Simulation summary

Calculations on Cs2SrPbCl6 in P4/mmm with HSE06@PBE yield a calculated direct band gap of 3.482 eV.